When Ir substituted for one Si atom in the top plane of the Si-terminated MnP-type RhSi(011) surface (axes b < a < c) is calculated with r²SCAN+rVV10 on rescaled rev-vdW-DF2 geometries (remark: the same calculation in rev-vdW-DF2 missed its lab check on pure metals), the formation energy of substitutional Ir on the Si site (referenced to the elemental solids) is 3.10 eV and the energy change on moving the impurity to this site from an equivalent site 4.2 Å below the surface is -0.85 eV. When a Ga–vacancy defect pair (Ga_Al–V_Al) in AlN (charge -2, spin 1/2, about Cs symmetry, nucleus: Ga with 4 N at 1.91 to 1.95 Å, part of the defect, 1.92 Å from the atom with the most spin) is calculated with HSE06 hybrid DFT (remark: the isotropic part lacks core polarization), the principal value of A(⁶⁹Ga) closest to zero is -85.6 MHz, the gallium-69 hyperfine parameter along the principal axis of second-strongest coupling is -93.8 MHz and the ⁶⁹Ga principal hyperfine coupling constant (largest in magnitude) is -96.9 MHz. When an O atom (bonded to 3 Ga; 2.43 Å from the defect) at interstitial H (charge +1; as a hydroxyl; nearest metals Ga at 2.5 Å, In at 2.6 Å, Ga at 2.6 Å, Ga at 2.7 Å and In at 2.8 Å) in amorphous In-Ga mixed oxide with a molar In-to-Ga ratio of 1:1 is calculated with LAK on r²SCAN geometries (remark: such values missed their lab check; a learned potential made the glass; includes a lasting rearrangement of the glass), the C_Q(¹⁷O) is 5.87 MHz. When an O atom (bonded to 3 Ga; 3.05 Å from the defect) at interstitial H (charge -1; as H on metal; nearest metals Ga at 1.6 Å, Ga at 1.8 Å, Ga at 2.8 Å, Ga at 2.9 Å and Ga at 3.0 Å) in non-crystalline Ga2O3 is calculated with LAK on r²SCAN geometries (remark: such values missed their lab check; a learned potential made the glass; usually not the lowest form at this charge), the C_Q(¹⁷O) is 5.31 MHz. We ran RPBE at r²SCAN's lattice on C on O's site next to Si on Hf's site in HfO2 (space group Pca21) (charge -2, at a 4-fold site of O, C1 symmetry) and found that its average distance between the defect Si atom and 2 neighboring O atoms is 1.711 Å and its d(C–Si) at the defect is 1.842 Å. When Bi migration by the vacancy mechanism in TaC (space group Fm-3m) (on Ta's site, paired with a vacancy of Ta) is calculated with RPBE on r²SCAN geometries (remark: not checked against measurements), the solute–vacancy binding energy (positive = attractive) is 0.13 eV. We ran rev-vdW-DF2 on an ordered monolayer of the thiol C6H5F9S (R-SH → RS* + ½ H2, R = 1H,1H,2H,2H-perfluorohexyl) on bare NiAl(110) surface (3.46 molecules per nm², 2 per cell) (remark: this kind of calculation missed its lab check) and found that its SAM thickness (uncoated surface's top atom to molecules' top atom, H atoms excluded) is 8.6 Å. When a Gd-for-Si substitution (Gd_Si) in GeSi3 (space group P-4m2) (an ordered alloy, on the 2g site with 2 Si + 2 Ge neighbours at a mean 2.38 Å, with chemical potentials relative to the elements of 0 eV for Gd and 0 eV for Si) is calculated with r²SCAN with HSE06 band edges (remark: not converged with the cell's size; the defect may not keep this charge in a larger cell; the guest's 4f shell is frozen; not checked against measurements), the defect formation energy ΔHD,q (q = +2, EF = EV) is 2.35 eV.